Computed values

r2SCAN gives La$_{3}$MnGaS$_{7}$ (P6$_{3}$) a largest spin moment within a sphere of 4.24 μB, a mean spin splitting in the top 1 eV of filled states of 0.015 eV, a mean spin splitting in the bottom 1 eV of empty states of 0.007 eV and a best other order less best altermagnet of 0.1 meV per magnetic atom.

r2SCAN predicts that Y2MgPt4Ga3 (P-4m2) has an interband ε2 (3 eV) of 7.8 and an interband ε2 (5 eV) of 6.8.

r²SCAN+rVV10 gives Sc$_{2}$BiTe (R3m) a states at the Fermi level of 0.48 per eV per atom.

r2SCAN predicts that SrGa$_{2}$SnO$_{6}$ (R$\bar{3}$) has a mean Bader charge (Sr) of 1.69 e, a mean Bader charge (Ga) of 1.95 e, a mean Bader charge (Sn) of 2.53 e and a mean Bader charge (O) of -1.35 e.